Calculated properties

ωB97M-V/C-PCM//B3LYP-D4 with no outer waters predicts that the aqueous equilibrium [Al(C5H7O2)(H2O)4]²⁺ + C5H7O2⁻ ⇌ [Al(C5H7O2)2(H2O)2]⁺ + 2 H2O (ligand, in any protonation state: acetylacetonate) (remark: the same calculation in ωB97M-V/SMD missed its lab check) has a base-10 logarithm of the binding constant K at 25 °C of 27.4. ωB97M-V/C-PCM//B3LYP-D4 with no outer waters gives NH3 binding to [Co(NH3)4(H2O)2]²⁺ in water (giving [Co(NH3)5(H2O)]²⁺ + H2O) (remark: the same calculation in ωB97M-V/SMD missed its lab check) a base-10 logarithm of the binding constant K at 25 °C of 2.4. ωB97M-V/SMD//B3LYP-D4 with no outer waters gives the aqueous equilibrium [Al(H2O)6]³⁺ + C6H4NO2⁻ ⇌ [Al(C6H4NO2)(H2O)4]²⁺ + 2 H2O (ligand, in any protonation state: picolinate) (remark: this method missed its lab check; the method's mean absolute error on like measurements is 8.1 log units) a base-10 logarithm of the binding constant K at 25 °C of 17.1 and a standard free energy of reaction (ΔG°_r, 25 °C) of -97.9 kJ mol⁻¹. r2SCAN-D4/SMD//B3LYP-D4 with no outer waters gives the complexation equilibrium [Zn(H2O)6]²⁺ + H2NSO3⁻ ⇌ [Zn(H2NSO3)(H2O)5]⁺ + H2O in water (ligand, in any protonation state: sulfamate) (remark: the same calculation in ωB97M-V/SMD missed its lab check; the method's mean absolute error on like measurements is 8.8 log units) a base-10 logarithm of the binding constant K at 25 °C of 2.6. PBE0-D3(BJ)/SMD//B3LYP-D4 with no outer waters gives C2H3N3 binding to [Zn(C2H3N3)(H2O)5]²⁺ in water (giving [Zn(C2H3N3)2(H2O)4]²⁺ + H2O) (ligand, in any protonation state: 1,2,4-triazole) (remark: the same calculation in ωB97M-V/SMD missed its lab check; the method's mean absolute error on like measurements is 8.8 log units) a base-10 logarithm of the binding constant K at 25 °C of -0.8. ωB97M-V/C-PCM//B3LYP-D4 with no outer waters gives the aqueous equilibrium [Fe(CN)4(H2O)2]²⁻ + CN⁻ ⇌ [Fe(CN)5(H2O)]³⁻ + H2O (ligand, in any protonation state: cyanide) (remark: the same calculation in ωB97M-V/SMD missed its lab check; a species may have a lower form) a base-10 logarithm of the binding constant K at 25 °C of 7.0. PBE0-D3(BJ)/SMD//B3LYP-D4 with no outer waters gives the complex formation equilibrium [Cr(H2O)6]³⁺ + C2H8N2 ⇄ [Cr(C2H8N2)(H2O)4]³⁺ + 2 H2O in aqueous medium (ligand, in any protonation state: ethylenediamine) (remark: the same calculation in ωB97M-V/SMD missed its lab check; the method's mean absolute error on like measurements is 8.8 log units) a base-10 logarithm of the binding constant K at 25 °C of 19.9. r2SCAN-D4/SMD//B3LYP-D4 with 12 explicit outer waters predicts that the aqueous equilibrium [Ti(H2O)6]³⁺ + F⁻ ⇌ [TiF(H2O)5]²⁺ + H2O (remark: the same calculation in ωB97M-V/SMD missed its lab check; the method's mean absolute error on like measurements is 1.9 log units) has a base-10 logarithm of the binding constant K at 25 °C of 8.5. r2SCAN-D4/SMD//B3LYP-D4 with 12 explicit outer waters predicts that the displacement of 2 H2O from aqueous [Ru(H2O)6]³⁺ by one C7H4O3²⁻ ion to form [Ru(C7H4O3)(H2O)4]⁺ (ligand, in any protonation state: salicylate) (remark: the same calculation in ωB97M-V/SMD missed its lab check; the method's mean absolute error on like measurements is 1.9 log units) has a base-10 logarithm of the binding constant K at 25 °C of 18.6. PBE0-D3(BJ)/SMD//B3LYP-D4 with 12 explicit outer waters gives the aqueous equilibrium [Ce(H2O)8]³⁺ + NH2OH ⇌ [Ce(NH2OH)(H2O)7]³⁺ + H2O (ligand, in any protonation state: hydroxylamine) (remark: the same calculation in ωB97M-V/SMD missed its lab check; the method's mean absolute error on like measurements is 2.2 log units) a base-10 logarithm of the binding constant K at 25 °C of 2.5. ωB97M-V/SMD//B3LYP-D4 with 12 explicit outer waters gives the reaction [Zn(H2O)6]²⁺ + C6H4O2²⁻ ⇌ [Zn(C6H4O2)(H2O)4] + 2 H2O in aqueous solution (ligand, in any protonation state: catecholate) (remark: this method missed its lab check; the method's mean absolute error on like measurements is 1.8 log units) a base-10 logarithm of the binding constant K at 25 °C of 13.0 and a standard free energy of reaction (ΔG°_r, 25 °C) of -74.4 kJ mol⁻¹. ωB97M-V/C-PCM//B3LYP-D4 with no outer waters predicts that the aqueous equilibrium [In(H2O)6]³⁺ + CH4N2S ⇌ [In(CH4N2S)(H2O)5]³⁺ + H2O (ligand, in any protonation state: thiourea) (remark: the same calculation in ωB97M-V/SMD missed its lab check) has a base-10 logarithm of the binding constant K at 25 °C of 5.9. PBE0-D3(BJ)/SMD//B3LYP-D4 with 12 explicit outer waters gives [Mo(H2O)6]³⁺ + NH3 ⇌ [Mo(NH3)(H2O)5]³⁺ + H2O in water (remark: the same calculation in ωB97M-V/SMD missed its lab check; the method's mean absolute error on like measurements is 2.2 log units) a base-10 logarithm of the binding constant K at 25 °C of 8.4. r2SCAN-D4/SMD//B3LYP-D4 with 12 explicit outer waters gives the aqueous equilibrium [BiCl(H2O)7]²⁺ + Cl⁻ ⇌ [BiCl2(H2O)6]⁺ + H2O (remark: the same calculation in ωB97M-V/SMD missed its lab check; the method's mean absolute error on like measurements is 1.9 log units) a base-10 logarithm of the binding constant K at 25 °C of -0.6. DLPNO-CCSD(T)/CBS//B3LYP-D4 plus ωB97M-V/SMD solvation with no outer waters predicts that [TiCl3(H2O)3]⁺ + Cl⁻ ⇌ [TiCl4(H2O)2] + H2O in water (remark: the same calculation in ωB97M-V/SMD missed its lab check; the method's mean absolute error on like measurements is 9.5 log units) has a base-10 logarithm of the binding constant K at 25 °C of 12.1. PBE0-D3(BJ)/SMD//B3LYP-D4 with 12 explicit outer waters predicts that NH3 binding to [Mn(H2O)6]²⁺ in water (giving [Mn(NH3)(H2O)5]²⁺ + H2O) (remark: the same calculation in ωB97M-V/SMD missed its lab check; the method's mean absolute error on like measurements is 2.2 log units) has a base-10 logarithm of the binding constant K at 25 °C of 3.6. PBE0-D3(BJ)/SMD//B3LYP-D4 with no outer waters predicts that the displacement of one H2O from [Ni(NO3)2(H2O)4] by NO3⁻ to yield [Ni(NO3)3(H2O)3]⁻ in water (ligand, in any protonation state: nitrate) (remark: the same calculation in ωB97M-V/SMD missed its lab check; the method's mean absolute error on like measurements is 8.8 log units) has a base-10 logarithm of the binding constant K at 25 °C of -0.4. LC-ωPBE-D3(BJ)/SMD//B3LYP-D4 with no outer waters predicts that the aqueous equilibrium [Cd(H2O)7]²⁺ + C6H4N3⁻ ⇌ [Cd(C6H4N3)(H2O)5]⁺ + 2 H2O (ligand, in any protonation state: benzotriazole) (remark: the same calculation in ωB97M-V/SMD missed its lab check; the method's mean absolute error on like measurements is 8.8 log units) has a base-10 logarithm of the binding constant K at 25 °C of 10.4. PBE0-D3(BJ)/SMD//B3LYP-D4 with 12 explicit outer waters predicts that the complexation equilibrium [Al(C2H3O2)(H2O)5]²⁺ + C2H3O2⁻ ⇌ [Al(C2H3O2)2(H2O)4]⁺ + H2O in water (ligand, in any protonation state: acetate) (remark: the same calculation in ωB97M-V/SMD missed its lab check; the method's mean absolute error on like measurements is 2.2 log units) has a base-10 logarithm of the binding constant K at 25 °C of 2.1. r2SCAN-D4/SMD//B3LYP-D4 with no outer waters predicts that PbF(H2O)3+ + F- = PbF2(H2O) + 2 H2O (aqueous) (remark: the same calculation in ωB97M-V/SMD missed its lab check; the method's mean absolute error on like measurements is 8.8 log units) has a base-10 logarithm of the binding constant K at 25 °C of 15.3. ωB97M-V/SMD//B3LYP-D4 with 12 explicit outer waters predicts that [Ni(H2O)6]²⁺ + C2H7NO = [Ni(C2H7NO)(H2O)4]²⁺ + 2 H2O (aqueous) (ligand, in any protonation state: ethanolamine) (remark: this method missed its lab check; the method's mean absolute error on like measurements is 1.8 log units) has a base-10 logarithm of the binding constant K at 25 °C of 6.8 and a standard free energy of reaction (ΔG°_r, 25 °C) of -38.7 kJ mol⁻¹. PBE0-D3(BJ)/SMD//B3LYP-D4 with no outer waters predicts that [Ni(H2O)6]²⁺ + C2H8N2 = [Ni(C2H8N2)(H2O)4]²⁺ + 2 H2O (aqueous) (ligand, in any protonation state: ethylenediamine) (remark: the same calculation in ωB97M-V/SMD missed its lab check; the method's mean absolute error on like measurements is 8.8 log units) has a base-10 logarithm of the binding constant K at 25 °C of 15.0. ωB97M-V/SMD//B3LYP-D4 with 12 explicit outer waters plus a DLPNO-CCSD(T) correction found without them gives the reaction [Sn(H2O)5]²⁺ + HPO4²⁻ ⇌ [Sn(HPO4)(H2O)3] + 2 H2O in aqueous solution (ligand, in any protonation state: phosphate) (remark: the same calculation in ωB97M-V/SMD missed its lab check; the method's mean absolute error on like measurements is 2.3 log units) a base-10 logarithm of the binding constant K at 25 °C of 6.0. ωB97M-V/SMD//B3LYP-D4 with 12 explicit outer waters predicts that the reaction [Ga(H2O)6]³⁺ + C4H4NO2⁻ ⇌ [Ga(C4H5NO2)(OH)(H2O)4]²⁺ + H2O in aqueous solution (ligand, in any protonation state: succinimidate) (remark: this method missed its lab check; the method's mean absolute error on like measurements is 1.8 log units; a structure keeps a stray imaginary mode) has a base-10 logarithm of the binding constant K at 25 °C of 4.6 and a standard free energy of reaction (ΔG°_r, 25 °C) of -26.5 kJ mol⁻¹. PBE0-D3(BJ)/SMD//B3LYP-D4 with 12 explicit outer waters predicts that the reaction [Mg(H2O)6]²⁺ + C6H4O2²⁻ ⇌ [Mg(C6H4O2)(H2O)4] + 2 H2O in aqueous solution (ligand, in any protonation state: catecholate) (remark: the same calculation in ωB97M-V/SMD missed its lab check; the method's mean absolute error on like measurements is 2.2 log units) has a base-10 logarithm of the binding constant K at 25 °C of 11.1. r2SCAN-D4/SMD//B3LYP-D4 with 12 explicit outer waters gives the reaction [Ba(H2O)9]²⁺ + C4H4O6²⁻ ⇌ [Ba(C4H4O6)(H2O)7] + 2 H2O in aqueous solution (ligand, in any protonation state: L-tartrate) (remark: the same calculation in ωB97M-V/SMD missed its lab check; the method's mean absolute error on like measurements is 1.9 log units) a base-10 logarithm of the binding constant K at 25 °C of 3.8. ωB97M-V/SMD//B3LYP-D4 with 12 explicit outer waters gives the reaction [Al(H2O)6]³⁺ + CHO2⁻ ⇌ [Al(CHO2)(H2O)5]²⁺ + H2O in aqueous solution (ligand, in any protonation state: formate) (remark: this method missed its lab check; the method's mean absolute error on like measurements is 1.8 log units) a base-10 logarithm of the binding constant K at 25 °C of 1.3 and a standard free energy of reaction (ΔG°_r, 25 °C) of -7.6 kJ mol⁻¹. r2SCAN-D4/SMD//B3LYP-D4 with no outer waters predicts that the aqueous equilibrium [FeCl(H2O)5]²⁺ + Cl⁻ ⇌ [FeCl2(H2O)4]⁺ + H2O (remark: the same calculation in ωB97M-V/SMD missed its lab check; the method's mean absolute error on like measurements is 8.8 log units) has a base-10 logarithm of the binding constant K at 25 °C of 12.9. r2SCAN-D4/SMD//B3LYP-D4 with 12 explicit outer waters gives the reaction [In(H2O)6]³⁺ + C6H5O⁻ ⇌ [In(C6H5O)(H2O)5]²⁺ + H2O in aqueous solution (ligand, in any protonation state: phenolate) (remark: the same calculation in ωB97M-V/SMD missed its lab check; the method's mean absolute error on like measurements is 1.9 log units) a base-10 logarithm of the binding constant K at 25 °C of 5.1. PBE0-D3(BJ)/SMD//B3LYP-D4 with no outer waters gives the aqueous equilibrium [Ru(H2O)6]²⁺ + C2O4²⁻ ⇌ [Ru(C2O4)(H2O)4] + 2 H2O (ligand, in any protonation state: oxalate) (remark: the same calculation in ωB97M-V/SMD missed its lab check; the method's mean absolute error on like measurements is 8.8 log units) a base-10 logarithm of the binding constant K at 25 °C of 16.0. ωB97M-V/C-PCM//B3LYP-D4 with no outer waters predicts that the reaction [In(H2O)6]³⁺ + CH3S⁻ ⇌ [In(CH3S)(H2O)5]²⁺ + H2O in aqueous solution (ligand, in any protonation state: methanethiolate) (remark: the same calculation in ωB97M-V/SMD missed its lab check) has a base-10 logarithm of the binding constant K at 25 °C of 29.2. ωB97M-V/SMD//B3LYP-D4 with no outer waters predicts that the complexation reaction [InF5(H2O)]²⁻ + F⁻ = [InF6]³⁻ + H2O in water (remark: this method missed its lab check; the method's mean absolute error on like measurements is 8.1 log units) has a base-10 logarithm of the binding constant K at 25 °C of 7.7 and a standard free energy of reaction (ΔG°_r, 25 °C) of -44.1 kJ mol⁻¹.